Simulation summary

Within r2SCAN meta-GGA, orthorhombic AgCs2O4Pd (space group Amm2, no. 38) is found to have a mean Cs Bader volume of 36.9 Å³, a mean Ag Bader volume of 19.2 Å³, a mean Pd Bader volume of 20.9 Å³ and a mean O Bader volume of 16.3 Å³.
Within r2SCAN meta-GGA, tetragonal Ca5Pd2Sn (space group I4/mcm, no. 140) is found to have a mean Ca Bader volume of 16.9 Å³, a mean Pd Bader volume of 38.6 Å³ and a mean Sn Bader volume of 61.9 Å³.
Cu2MnTi3Se8 (space group R-3m) was studied in r2SCAN meta-GGA, where its mean Cu Bader volume equals 14.9 Å³, its mean Mn Bader volume equals 11.4 Å³, its mean Ti Bader volume equals 9.9 Å³ and its mean Se Bader volume equals 27.7 Å³.
Within r2SCAN+rVV10, C10H18N2O7Zn (space group P-1) is found to have a mean N Bader volume of 12.7 Å³, a mean H Bader volume of 4.1 Å³, a mean Zn Bader volume of 10.6 Å³, a mean C Bader volume of 9.0 Å³ and a mean O Bader volume of 17.7 Å³.
hexagonal LaN7Si4Sr (space group P63mc, no. 186) was studied in r2SCAN meta-GGA, where its mean Sr Bader volume equals 18.2 Å³, its mean La Bader volume equals 17.3 Å³, its mean Si Bader volume equals 3.6 Å³ and its mean N Bader volume equals 16.4 Å³.
Within r2SCAN meta-GGA, rhombohedral In12Mg6Zn (space group R-3, no. 148) is found to have a mean Mg Bader volume of 8.1 Å³, a mean Zn Bader volume of 25.8 Å³ and a mean In Bader volume of 31.7 Å³.
Within r2SCAN meta-GGA, orthorhombic Al2SnY2 (space group Cmmm, no. 65) is found to have a mean Y Bader volume of 17.5 Å³, a mean Al Bader volume of 22.7 Å³ and a mean Sn Bader volume of 34.6 Å³.
LaRuIn4 (space group Pmma) was studied in r2SCAN meta-GGA, where its mean La Bader volume equals 24.5 Å³, its mean Ru Bader volume equals 21.6 Å³ and its mean In Bader volume equals 23.8 Å³.
Within r2SCAN meta-GGA, orthorhombic In2Pd2Sn (space group Pmmn, no. 59) is found to have a mean Pd Bader volume of 20.0 Å³, a mean In Bader volume of 20.4 Å³ and a mean Sn Bader volume of 21.0 Å³.
Within r2SCAN meta-GGA, MgZn2-type Al2Ca is found to have a mean Ca Bader volume of 14.6 Å³ and a mean Al Bader volume of 24.6 Å³.
Within r2SCAN meta-GGA, trigonal MnS6Ti3 (space group P-31c, no. 163) is found to have a mean Mn Bader volume of 10.8 Å³, a mean Ti Bader volume of 9.1 Å³ and a mean S Bader volume of 24.2 Å³.
tetragonal Al4Au3Ca2In (space group P-4m2, no. 115) was studied in r2SCAN meta-GGA, where its mean Ca Bader volume equals 14.6 Å³, its mean Au Bader volume equals 35.9 Å³, its mean In Bader volume equals 26.5 Å³ and its mean Al Bader volume equals 11.0 Å³.
HfNiIr2 (space group P4/mmm) was studied in r2SCAN meta-GGA, where its mean Hf Bader volume equals 11.1 Å³, its mean Ni Bader volume equals 11.4 Å³ and its mean Ir Bader volume equals 17.9 Å³.
Within r2SCAN meta-GGA, orthorhombic AgCu2La6 (space group Immm, no. 71) is found to have a mean La Bader volume of 30.4 Å³, a mean Cu Bader volume of 25.0 Å³ and a mean Ag Bader volume of 36.1 Å³.
Nb2Ru3Pt3 (space group Pmmm) was studied in r2SCAN meta-GGA, where its mean Nb Bader volume equals 11.7 Å³, its mean Ru Bader volume equals 14.8 Å³ and its mean Pt Bader volume equals 17.2 Å³.
NiUSe3 (space group Pnma) was studied in r2SCAN meta-GGA, where its mean Ni Bader volume equals 12.1 Å³, its mean U Bader volume equals 19.8 Å³ and its mean Se Bader volume equals 25.0 Å³.